First-principles data

* P63/mmc BN(0001) on monolayer HfSe2: r2SCAN+rVV10 (remark: an idealized interface; this method failed its lab check) inverse interface capacitance with both electronic and lattice screening 8.0 m²/F, relaxed-ion interfacial contribution to the equivalent oxide thickness 2.8 Å
* R-3c Ga2O3(0001) on monolayer MoSe2: r2SCAN+rVV10 (remark: an idealized interface; this method failed its lab check) inverse interface capacitance with both electronic and lattice screening 3.0 m²/F, relaxed-ion interfacial contribution to the equivalent oxide thickness 1.0 Å